Simulation summary

Formula; Case; Functional; Remark; Result
amorphous Ga-Zn-O with Ga:Zn = 2:1; "O atom (bonded to 2 Ga and 2 Zn; 3.19 Å from the defect) at an O vacancy (charge +2; the missing O was bonded to 1 Ga and 2 Zn; nearest metals Ga at 1.9 Å, Zn at 2.9 Å, Ga at 2.9 Å, Zn at 3.0 Å and Zn at 3.1 Å)"; r2SCAN meta-GGA; "not checked against measurements; a learned potential made the glass; without the cell's charged background, about 0.2 eV higher per unit of positive charge; with the core hole its sign may differ"; "ΔEB(O 1s, initial state) with respect to the pristine-film O average 0.57 eV; O 1s BE shift (initial state only, same atom, defective minus pristine) -0.35 eV"
a-Si₂N₂O with NH₂, OH and NH surface densities of 1.7, 3.4 and 3.4 nm⁻²; reaction N-H* + HfCl4 → N-HfCl3* + HCl, 1.18 nm² supercell; rev-vdW-DF2//r²SCAN+rVV10; "r2SCAN+rVV10 missed its lab check on barriers; a lower path may exist; its edge-sharing tetrahedra may be unusually reactive; one patch of a glass that a learned potential made; the slab has a lower form"; transition-state energy referenced to the reactants at infinite separation -0.07 eV